Computed values

Crystal & Space group & Case & Functional & Remark & Result \\
\hline
CdSnSbP & Cc & Sb vacancy & r2SCAN+rVV10 with HSE06 band edges & further charges may be stable & unpaired electrons (charge 0) 1; unpaired electrons (charge -1) 0.00 \\
Ba$_{4}$PtTi$_{2}$O$_{10}$ & Cmce & H interstitial defect & r2SCAN with HSE06 band edges & - & unpaired electrons (charge +1) 0.00; unpaired electrons (charge 0) 1; unpaired electrons (charge -1) 0.00 \\
LiScO2 & I41/amd & interstitial Li & r2SCAN with HSE06 band edges & further charges may be stable & unpaired electrons (charge +1) 0.00; unpaired electrons (charge 0) 1 \\
BaBiSbO$_{6}$ & P-31c & H interstitial defect & r2SCAN with HSE06 band edges & further charges may be stable & unpaired electrons (charge +1) 0.00; unpaired electrons (charge 0) 1 \\
θ-Al2O3 & C2/m & Cl on O's site, site 4i at 0.16 0 0.61 & r2SCAN with HSE06 band edges & further charges may be stable & unpaired electrons (charge +1) 0.00; unpaired electrons (charge 0) 1 \\
Ag$_{3}$BiO$_{3}$ & I4$_{1}$ & native O interstitial & r2SCAN with HSE06 band edges & further charges may be stable & unpaired electrons (charge 0) 0.00; unpaired electrons (charge -1) 1; unpaired electrons (charge -2) 0.00 \\
Lu5GaS9 & P-1 & Ga vacancy & r2SCAN with HSE06 band edges & further charges may be stable & unpaired electrons (charge +3) 0.00; unpaired electrons (charge +2) 1; unpaired electrons (charge +1) 0.00; unpaired electrons (charge -1) 0.00; unpaired electrons (charge -3) 0.00 \\
LiSbF6 & R-3 & interstitial F & r2SCAN with HSE06 band edges & - & unpaired electrons (charge +1) 0.00; unpaired electrons (charge 0) 1; unpaired electrons (charge -1) 0.00 \\